First-principles data

DFT-PBEsol gives MgZnTe2 [I-42d] (+1% biaxial strain in the (110) plane) a volume of 31 Å³/atom.
DFT-r2SCAN predicts that orthorhombic Zr-Ta-Mn compound ZrTaMn2 [Cmmm] has a volume of 15 Å³/atom.
r2SCAN+SOC gives SrMgZn2Ga [Imm2] a volume of 22 Å³/atom.
DFT-PBEsol predicts that InGa2PAs2 [I-4m2] has a volume of 23 Å³/atom.
PET-MAD-S 1.6 (machine-learned potential) predicts that orthorhombic ZnSiP2 [Pna2_1] has a volume of 19 Å³/atom.
DFT-PBEsol gives monoclinic Zn4SSeTe2 [Cm] ([010] axis strained uniaxially by -3%) a volume of 24 Å³/atom.
DFT-PBEsol predicts that cubic cesium potassium molybdenum bromide Cs2KMoBr6 [Fm-3m] has a volume of 36 Å³/atom.
PET-OMat-S (machine-learned potential) gives hexagonal VNb4CN4 [P-6m2] a volume of 11 Å³/atom.